crystal & symmetry & system & theory & remark & result \\
\hline
tetragonal ZnSiN2 & I-42d, No. 122 & at a pressure of 15 GPa & PBEsol & - & static k value 8.7 \\
L12 Pt3In & - & ε_biax = +1.6% in the (111) plane & PET-OMAD-S (machine-learned potential) & without LO-TO splitting & top zone-centre optical mode 183 cm⁻¹ \\
GaAl2As3 & I-4m2 & +2% uniaxial strain along [001] & PBEsol & - & average volume per atom 23.0 Å^3/atom \\
tetragonal InAl2PAs2 & I-4m2, No. 119 & at a pressure of 2 GPa & r2SCAN & without LO-TO splitting & top zone-centre optical mode 416 cm⁻¹ \\
AlSc2Hf & P4/mmm & - & r2SCAN & - & formation enthalpy -0.24 eV/atom \\
orthorhombic Ba4Mg2PdAuSn4 & Imm2, No. 44 & - & rev-vdW-DF2 & - & near-Fermi-level density of states (DOS, window half-width ≈ 0.4 eV) 0.771 states/eV per atom \\
trigonal ordered In0.5Ga0.25Al0.25P & P3m1, No. 156 & at a pressure of 4 GPa & GFN1-xTB (tight binding) & - & lowest optical phonon frequency at Γ (imaginary shown as negative) 33.62 cm⁻¹ \\
cubic Ag3SO4F & P-43m, No. 215 & ε = -3% along [110], all other strain components zero & r2SCAN & without LO-TO splitting & top zone-centre optical mode 1076 cm⁻¹ \\
HfTi2SiC4 & P3m1 & - & SevenNet-0 (machine-learned potential) & doubtful: it relaxed to a cell whose proportions differ from the given one's by over 8% & formation enthalpy -0.25 eV/atom \\
orthorhombic Y2Ir2Zn & Immm, No. 71 & - & PBEsol & - & formation enthalpy -0.74 eV/atom \\
orthorhombic PtNiSi2 & Pmc2_1, No. 26 & using the CoNiSi2 cell parameters & r2SCAN-L & - & near-Fermi-level density of states (DOS, window half-width ≈ 0.2 eV) 0.238 states/eV per atom \\
cubic RbVF3 & Pm-3m, No. 221 & - & HSE06 & - & formation enthalpy -3.14 eV/atom \\